Calculated properties

| crystal | system | functional | remark | quadrupole coupling C_Q of ⁷¹Ga [MHz] | field-gradient asymmetry η |
|---|---|---|---|---|---|
| InGaZnO4 quenched into the amorphous state at 3 K ps⁻¹ | Ga atom (bonded to 4 O; to 5 O without the defect; 2.31 Å from the defect) at interstitial H (charge -1; as a hydroxyl; nearest metals Ga at 2.3 Å, Zn at 2.5 Å, Zn at 2.6 Å, In at 3.0 Å and Zn at 3.1 Å) | DFT (r2SCAN) | such values missed their lab check; a learned potential made the glass; it may ionize in a larger cell; metals trap two of the electrons, and in HSE06 such forms are almost never as stable as charge +1 | 4.2 | 0.22 |
| glassy Ga2O3 | Ga atom (neighbours O at 1.85, 1.89 and 1.93 Å; H at 1.69 and 1.81 Å; nearest metal Ga at 3.15 Å; 1.57 Å from the defect) at an O vacancy holding two H (charge 0; as two H on metals; the missing O was bonded to 3 Ga; nearest metals Ga at 1.6 Å, Ga at 1.8 Å, Ga at 2.7 Å, Ga at 2.8 Å and Ga at 3.4 Å) | LAK on r2SCAN geometries | such values missed their lab check; a learned potential made the glass | -13.7 | 0.28 |